Calculated properties

Q: What does MACE-MPA-0 (machine-learned potential) give for Nb2 Sb3 Ta1 in I4$_1$md (remark: without LO-TO splitting)?
A: The highest optical phonon frequency at Γ is 210 cm-1.